Computed values

Crystal  Symmetry  Functional  Remark  Energy of mixing ΔE<sub>mix</sub> (reference states: Ti<sub>5</sub>In<sub>2</sub>Bi and Ti<sub>5</sub>In<sub>2</sub>As, both in space group I4/mmm) [meV per atom]
Bi<sub>2</sub>In<sub>6</sub>Ti<sub>15</sub>As  Fmmm  r2SCAN+rVV10  doubtful: it includes the strain energy of another functional's geometry  6.312